* Y3MgIn3Te8 (R-3m): r²SCAN+rVV10 N(E_F) with SOC 0.44 per eV per atom
* BaPt2Bi2 (P2_1/m): r²SCAN+rVV10 N(E_F) with SOC 0.49 per eV per atom
* CaAu8Zn4 (I4/mmm): r²SCAN N(E_F) with SOC 0.29 per eV per atom
* Au4Ga2Sn5 (C2/m): r²SCAN N(E_F) with SOC 0.40 per eV per atom
* Rh2PtBi4 (Fdd2): r²SCAN N(E_F) with SOC 0.66 per eV per atom
* Ta5Sn (Cmmm): r²SCAN N(E_F) with SOC 0.56 per eV per atom
* La3AlSn3 (C2/m): r²SCAN N(E_F) with SOC 0.69 per eV per atom
* InBi (F-43m): r²SCAN+rVV10 N(E_F) with SOC 0.08 per eV per atom
* TaRhZn2 (P4mm): r²SCAN N(E_F) with SOC 0.28 per eV per atom, atomization energy per atom with SOC 4.22 eV/atom
* CsK2AuO (P4/mmm): r²SCAN+rVV10 N(E_F) with SOC 0.06 per eV per atom
* Hf2SnN MAX phase (P6_3/mmc): r²SCAN N(E_F) with SOC 0.37 per eV per atom
* Hf2CoZn (P4/mmm): r²SCAN N(E_F) with SOC 0.77 per eV per atom, atomization energy per atom with SOC 4.81 eV/atom
* Cu14AuSn (Amm2): r²SCAN N(E_F) with SOC 0.33 per eV per atom
* Y3Ni2IrIn3 (P-62m): r²SCAN N(E_F) with SOC 0.83 per eV per atom
* VMnCoIr (Pmmm): r²SCAN N(E_F) with SOC 0.49 per eV per atom, atomization energy per atom with SOC 5.05 eV/atom
* MoRh2Ir (Cmcm): r²SCAN N(E_F) with SOC 0.74 per eV per atom